Computed values

DFT-r2SCAN run on Zn(OH)₂·H₂O [P1] finished: K_0 = 29 GPa
DFT-r2SCAN run on Pm₂GeO₅ [P2₁/c] finished: K_0 = 133 GPa
DFT-PBEsol run on Ti3Co3BeB2 [P-62m] finished: K_0 = 229 GPa
r²SCAN+U run on Ta₂V₄O₉ [Pbcn] finished: K_0 = 168 GPa
DFT-r2SCAN run on Re14RuOs [Amm2] finished: K_0 = 389 GPa
DFT-r2SCAN run on Sr₂LaZnTe₂ [P3̄m1] finished: K_0 = 34 GPa
DFT-r2SCAN run on Y₂AlTe₂Cl₅ [C2/m] finished: K_0 = 10 GPa
DFT-r2SCAN run on ScZrTe₃ [Imm2] finished: K_0 = 44 GPa